Computed values

Q: What does r²SCAN+rVV10 give for the ligand transfer F* + SOCl2 → Cl* + SOFCl, which hands Cl to a top Hf atom (originally bonded to 5 F and 3 O) on fluorinated monoclinic HfO2(-111), with 18.3 F per nm² (1.31 nm² cell) (remark: other bonds change too; the starting site has a lower form; the surface is metastable, as it has a lower form)?
A: The interatomic Cl-Hf distance in the activated complex (bond made by the reaction) is 2.45 Å, the interatomic S-F distance in the activated complex (bond made by the reaction) is 2.18 Å, the sulfur-chlorine distance in the transition-state geometry, for the bond that breaks is 2.95 Å and the ν_imag of the transition state (lower bound) is 76 1/cm.

Q: What does HSE06 on r²SCAN geometries give for an O atom (bonded to 2 In and 1 Ga; 3.51 Å from the defect) at interstitial H (charge +1; as a hydroxyl; nearest metals Ga at 2.3 Å, Ga at 2.5 Å, Zn at 2.7 Å, Ga at 3.3 Å and In at 3.3 Å) in amorphous In-Ga-Zn oxide (In:Ga:Zn = 2:1:2) (remark: such values missed their lab check; a learned potential made the glass; includes a lasting rearrangement of the glass)?
A: The ¹⁷O C_Q is 5.27 MHz.